Task: estimate the r2SCAN result for Cr9C7N2 in P-6m2.
Answer: calculated density 6.61 g/cc, energy relative to the most stable decomposition products 100 meV per atom, cohesive energy (E_coh) 5.33 eV per atom and DOS at EF 0.26 per eV per atom

Q: What does r2SCAN give for Pd3B2(01-12) surface in R-3c?
A: The electron work function is 4.72 eV.